DFT results

optB86b-vdW on r2SCAN geometries run on RhSi (Pnma, no. 62), vacancy-assisted Ga migration, on Si's site, paired with a vacancy of Si, axes b < a < c (remark: the same calculation in r2SCAN missed its lab check) finished: Ea for diffusion at constant cv = 0.80 eV
RPBE on r2SCAN geometries run on RuTi (Pm3̄m, no. 221), vacancy-assisted Rh migration, starting from Rh on Ti's site and a vacancy of Ti, whose lowest pair has Rh moved to Ru's site (remark: the same calculation in r2SCAN missed its lab check; an upper bound) finished: Ea for diffusion at constant cv = 2.36 eV
optB86b-vdW on r2SCAN geometries run on Ti2AlC (P63/mmc), Ca migration by the vacancy mechanism, on Al's site, paired with a vacancy of Al (remark: the same calculation in r2SCAN missed its lab check; a structure wasn't relaxed in its final electronic state) finished: Ea for diffusion at constant cv = 0.79 eV
PBEsol on r2SCAN geometries run on TiSi₂ (Cmcm, no. 63), vacancy-assisted Pd migration, on Ti's site, paired with a vacancy of Ti, axes a < c < b (remark: the same calculation in r2SCAN missed its lab check) finished: Ea for diffusion at constant cv = 3.74 eV
r²SCAN run on RuSi (Pm3̄m, no. 221), vacancy-assisted Na migration, on Si's site, paired with a vacancy of Si (remark: this method missed its lab check; may not be converged with the cell's size) finished: Ea for diffusion at constant cv = 2.76 eV
PBEsol on r2SCAN geometries run on NbAl₃ (I4/mmm, no. 139), vacancy-assisted Rh migration, on Al's site, paired with a vacancy of Al (remark: the same calculation in r2SCAN missed its lab check) finished: Ea for diffusion at constant cv = 1.97 eV
r²SCAN run on IrAl (Pm3̄m, no. 221), vacancy-assisted Cr migration, on Ir's site, paired with a vacancy of Ir (remark: this method missed its lab check; the ideal crystal is unstable in this method; an upper bound) finished: Ea for diffusion at constant cv = 5.01 eV
optB86b-vdW on r2SCAN geometries run on MoC (P6̄m2, no. 187), vacancy-assisted Mg migration, on Mo's site, paired with a vacancy of Mo (remark: the same calculation in r2SCAN missed its lab check) finished: Ea for diffusion at constant cv = 2.40 eV
r²SCAN run on IrO2 (P42/mnm), Ca migration by the vacancy mechanism, on Ir's site, paired with a vacancy of Ir (remark: this method missed its lab check; a structure wasn't relaxed in its final electronic state) finished: Ea for diffusion at constant cv = 4.64 eV
PBEsol on r2SCAN geometries run on Ta₂C (P3̄m1, no. 164), vacancy-assisted Cr migration, on Ta's site, paired with a vacancy of Ta (remark: the same calculation in r2SCAN missed its lab check) finished: Ea for diffusion at constant cv = 3.03 eV
optB86b-vdW on r2SCAN geometries run on TaN (P-6m2), Pt migration by the vacancy mechanism, on N's site, paired with a vacancy of N (remark: the same calculation in r2SCAN missed its lab check; an upper bound) finished: Ea for diffusion at constant cv = 3.08 eV
r²SCAN run on Nb₂N (P3̄1m, no. 162), vacancy-assisted Bi migration, on Nb's site, paired with a vacancy of Nb (remark: this method missed its lab check) finished: Ea for diffusion at constant cv = 2.53 eV